## HfCu (space group Pm-3m)
a learned potential, harmonic, on a structure that the potential relaxed and DFT didn't results
wavenumber of the lowest-lying q = 0 optical phonon computed with an ML potential (negative for an unstable mode): 154 1/cm
maximum phonon frequency at Γ from a machine-learned interatomic potential (no NAC): 154 1/cm
lowest phonon frequency at cell-doubling wavevectors from a machine-learning potential (negative if imaginary): -25 1/cm
most negative phonon frequency (MLIP, 0 if no imaginary modes): -25 1/cm
MLIP maximum phonon frequency: 162 1/cm

## RbBaAs (space group F-43m), element: Ba
PET-OMat, harmonic (on a structure that the potential relaxed and DFT didn't) results
wavenumber of the lowest-lying q = 0 optical phonon computed with an ML potential (negative for an unstable mode): 80 1/cm
maximum phonon frequency at Γ from a machine-learned interatomic potential (no NAC): 106 1/cm
lowest phonon frequency at cell-doubling wavevectors from a machine-learning potential (negative if imaginary): 43 1/cm
most negative phonon frequency (MLIP, 0 if no imaginary modes): 0 1/cm
MLIP maximum phonon frequency: 136 1/cm
average phonon frequency from a machine-learning interatomic potential: 78 1/cm

## CaMo₂H₆ (space group #139), element: H
PET-MAD, harmonic (on a structure that the potential relaxed and DFT didn't) results
wavenumber of the lowest-lying q = 0 optical phonon computed with an ML potential (negative for an unstable mode): 157 1/cm
maximum phonon frequency at Γ from a machine-learned interatomic potential (no NAC): 1407 1/cm
lowest phonon frequency at cell-doubling wavevectors from a machine-learning potential (negative if imaginary): 63 1/cm
most negative phonon frequency (MLIP, 0 if no imaginary modes): 0 1/cm
MLIP maximum phonon frequency: 1417 1/cm
average phonon frequency from a machine-learning interatomic potential: 847 1/cm

## CdSb7As (space group P3m1)
a learned potential, harmonic, on a structure that the potential relaxed and DFT didn't results
wavenumber of the lowest-lying q = 0 optical phonon computed with an ML potential (negative for an unstable mode): 22 1/cm
maximum phonon frequency at Γ from a machine-learned interatomic potential (no NAC): 165 1/cm
lowest phonon frequency at cell-doubling wavevectors from a machine-learning potential (negative if imaginary): 22 1/cm
most negative phonon frequency (MLIP, 0 if no imaginary modes): 0 1/cm
MLIP maximum phonon frequency: 165 1/cm
average phonon frequency from a machine-learning interatomic potential: 95 1/cm